Task: estimate the r2SCAN+rVV10 result for the reaction O-Hf(C5H5)(NMe2)2* + H2O → O-Hf(NMe2)2(OH)* + CpH (co-reactant's ligand exchange; following O-H* + HfCp(NMe2)3 → O-Hf(C5H5)(NMe2)2* + HNMe2; the grafted Hf is bonded to one O of the surface) on hydroxylated α-cristobalite SiO2(101) with 4.9 single silanols per nm² (1.63 nm² cell).
Answer: zero-point correction to E_a from the adsorbed state -0.17 eV, change in the transition-state energy on including ZPE, versus separated reactants -0.07 eV, ZPE correction to the adsorption energy of the unreacted adsorbed state 0.11 eV and zero-point correction to ΔE_rxn, from the separated reactants to the separated products -0.02 eV